DFT results

At the HSE06 on r2SCAN geometries level, an H atom (neighbours Zn at 1.68 Å (which has 3 O), Ga at 1.71 Å (4 O); nearest O at 2.50 and 2.58 Å) at interstitial H (charge -1; as H on metal; nearest metals Zn at 1.7 Å, Ga at 1.7 Å, Zn at 2.7 Å, Ga at 3.2 Å and Ga at 3.2 Å) in glassy InGaZnO4 (remark: such values missed their lab check, which had only other elements; a learned potential made the glass; usually not the lowest form at this charge) shows a nuclear quadrupole coupling constant C_Q of ²H of 0.086 MHz and an electric field gradient asymmetry parameter of 0.14.